Calculated properties

[DFT-HSE06] Ta4Nb2Mo3W3 (R-3m), m/n superlattice, m = 1, n = 1: calculated electronic band gap = 0.00 eV
[OFR2] BaSrRuNbO6 (F-43m), m/n superlattice, m = 1, n = 1: calculated electronic band gap = 0.00 eV
[DFT (LDA)] LaRhPdBiAs (P4/nmm): calculated electronic band gap = 0.00 eV
[rev-vdW-DF2] Fe2CuCo2NiCd2 (P-4m2): calculated electronic band gap = 0.00 eV
[BLYP] IrGa2 (C2/m): calculated electronic band gap = 0.00 eV
[DFT-r2SCAN] BiSbNb2O8 (Cm), m/n superlattice, m = 1, n = 1: calculated electronic band gap = 2.29 eV
[r2SCAN+D3(BJ)] 1T-germanium(IV) sulfide (P-3m1): calculated electronic band gap = 0.96 eV [experimental value: GeS2 (amorphous): optical gap 3.2 eV (298 K, approximate)]
[DFT-HSE06] Zr2Fe3W (R-3m): calculated electronic band gap = 0.00 eV
[r2SCAN+D3(BJ)] Ca2VO3 (P-3m1) (remark: not the ground state): calculated electronic band gap = 0.68 eV
[DFT (LDA)] ZrCd6 (Fm-3m): calculated electronic band gap = 0.00 eV
[DFT-HSE06] BaSrC4 (Cm), 1 + 1 superlattice: calculated electronic band gap = 3.44 eV
[rVV10] Ni3GeTe2, sheet, two layers, turned 180°, Te over Ge: calculated electronic band gap = 0.00 eV
[DFT-HSE06] Hf2CuPd (P4mm), m/n superlattice, m = 1, n = 1: calculated electronic band gap = 0.00 eV
[DFT-r2SCAN] La2Pd2Ag (Cmmm): calculated electronic band gap = 0.00 eV
[DFT-PBEsol] La4Se3S3 (P-1), 2 + 2 superlattice: calculated electronic band gap = 0.70 eV
[HSE12] ordered In0.5Ga0.5P0.5Sb0.5 (P222_1): calculated electronic band gap = 0.74 eV